DFT results

[MACE-MPA-0 (machine-learned potential)] tetragonal intermetallic MnFeCo3Ni3 (P4mm, #99): incompressibility = 173 GPa
[PBEsol] L12 TiNi3 (Pm-3m, #221): incompressibility = 218 GPa
[r²SCAN] cubic Pt (platinum) (Fm-3m, #225): incompressibility = 272 GPa; vs observed: bulk modulus = 273 GPa (300 K, isothermal, Vinet equation-of-state fit to shock and static data)
[r²SCAN] B2 W0.5Mo0.5: incompressibility = 304 GPa
[MACE-MPA-0 (machine-learned potential)] Cd4SnSiO8 (F-43m): incompressibility = 124 GPa
[PET-MAD-S 1.6+D3(BJ) (machine-learned potential)] Rb2TaNbS6 (Fm-3m): incompressibility = 83 GPa
[PBE] tetragonal LuAlN2 (lutetium aluminum nitride) (P4/mmm, #123): incompressibility = 193 GPa
[MACE-MPA-0 (machine-learned potential)] tetragonal Hf2ZrCN2 (I4mm, #107): incompressibility = 276 GPa